First-principles data

r²SCAN+rVV10 run on α-cristobalite SiO₂(101) with 4.9 Q³ silanols/nm², C atom (in C10H23MoN3; bonded to 3 H and C; one of 6 alike) of the adsorbed product of the step O-Mo(NtBu)2(NMe2)* + O → O-Mo(NtBu)2(NMeCH2)* + OH (earlier: Mo(NtBu)2(NMe2)2 binds at O-H and loses NMe2 as HNMe2), coverage = 0.61/nm2 (remark: the product may have lower forms) finished: interatomic distance between bonded C and H atoms = 1.09 Å, carbon–carbon bond length = 1.53 Å, perpendicular height above the outermost heavy atom of the adsorbate-free substrate = 1.9 Å